Simulation summary

HSE06 predicts that B on Ge's site next to a vacancy of Ge in diamond-cubic Ge [Fd-3m] (at the measured lattice, charge 0, spin 1/2, about Cs symmetry, nucleus: Ge with 4 Ge at 2.45 to 2.46 Å, 6.26 Å from the atom with the most spin, mean of 2 alike) (remark: sensitive to the k-mesh; rough, as it's sensitive to the k-mesh; the isotropic part lacks core polarization) has a ⁷³Ge principal hyperfine coupling constant of smallest magnitude of -6.83 MHz, an intermediate-magnitude principal value of the ⁷³Ge hyperfine tensor of -7.04 MHz and a germanium-73 hyperfine interaction along the principal axis of strongest coupling of -9.84 MHz.
In the lab, Ta2N (P-3m1) shows a = 3.048, c = 4.918 Å (Mo2C type, pseudohexagonal). r2SCAN predicts that Ta2N [P-3m1, trigonal] has a lattice parameter a of 3.0738 Å and a c-axis length of 4.8948 Å.
r2SCAN gives O_{i} in InGaZnO4 [P2/m, monoclinic] (row-ordered Ga/Zn, charge state -2) (remark: such values missed their lab check) an O 1s binding energy shift relative to defect-free bulk in the initial-state approximation (single atom 3.3 Å from the defect centre) of -0.37 eV, an oxygen 1s initial-state core-level shift (CLS) in binding energy with respect to the pristine crystal, for the one atom with the lower value among 2 inequivalent types 3.5 Å from the center of the defect of -0.61 eV, an O 1s BE shift vs. defect-free bulk in the initial-state approximation (single atom 3.5 Å from the defect centre, higher-valued of 2 environments at this distance) of -0.40 eV and an O 1s binding energy shift relative to defect-free bulk in the initial-state approximation (single atom 5.0 Å from the defect centre) of -1.00 eV.
r²SCAN+rVV10 gives a surface Al atom (bonded to 5 O; 1.5 Å below the adsorbate-free surface's top heavy atom) beside intact adsorbed MoF6 on clean α-Al2O3(0001) surface (adsorption density 0.73 nm⁻²) (remark: partly dissociated, with a bond stretched by over 18%; at best metastable, as a reacted form is lower; a bond of the surface opens) a minimum Al–O bond length of 1.79 Å and a distance from Al to its farthest bonded O neighbor of 1.90 Å.
a collision-limit estimate on ωB97M(2)//PBE0-D3(BJ) gives the gas-phase reaction TiCl3(OH) → TiCl3 + OH (remark: not checked against measurements) a log10 of the upper-bound first-order rate constant (s⁻¹) in the high-pressure limit at 200 °C of -30.4, a log10 of the upper-bound first-order rate constant (s⁻¹) in the high-pressure limit at 300 °C of -22.2 and a log10 of the upper-bound first-order rate constant (s⁻¹) in the high-pressure limit at 400 °C of -16.4.
rev-vdW-DF2//r²SCAN+rVV10 gives the reaction O-H* + SiPh(OMe)3 → O-SiPh(OMe)2* + MeOH (SiPh(OMe)3 = trimethoxy(phenyl)silane) on amorphous HfO2 surface with an OH density of 6.7 nm⁻² (slab cell with a surface area of 1.19 nm²) (remark: r2SCAN+rVV10 missed its lab check on barriers; includes a surface proton's move; one patch of a glass that a learned potential made; the saddle covers only part of the step) an activation energy E_a referenced to the adsorbed state of 0.70 eV.
transition-state theory on r²SCAN+rVV10 (no better than guessing on published processes) predicts that the initial uptake of B2H6 with no inhibitor on Si0.5Ge0.5(100)-(2×1), with one Cl on each dimer atom versus amorphous SiO2 with 4.1 OH per nm² (precursor at 10 Pa) (remark: this method missed its lab check on sticking probabilities; first steps on ideal surfaces, not a film's selectivity; one patch of a glass that a learned potential made; the limits are for a further step that takes 1 s or no time; the slab has a lower form; this approach missed its lab check on selectivity; uptake on Cl-terminated SiGe may be too low) has a lower bound on log10 of the ratio of the uptake rate on Cl-terminated SiGe to that on SiO2 at 400 °C of -13.4, a lower bound on log10 of the ratio of the uptake rate on Cl-terminated SiGe to that on SiO2 at 500 °C of -13.4, a lower bound on log10 of the ratio of the uptake rate on Cl-terminated SiGe to that on SiO2 at 600 °C of -13.4, a log10 uptake rate ratio (Cl-terminated SiGe over SiO2, 400 °C, upper bound) of -6.9, a log10 uptake rate ratio (Cl-terminated SiGe over SiO2, 500 °C, upper bound) of -5.9 and a log10 uptake rate ratio (Cl-terminated SiGe over SiO2, 600 °C, upper bound) of -5.2.
r2SCAN gives an O atom (bonded to 1 In and 2 Ga at 1.86 to 2.05 Å) in a-InGaZnO (In:Ga:Zn = 1:3:2) (quenched, defect-free, sample ID 5) (remark: such values missed their lab check; a learned potential made the glass) a NQCC C_Q for ¹⁷O of 4.71 MHz and an EFG asymmetry parameter η of 0.58.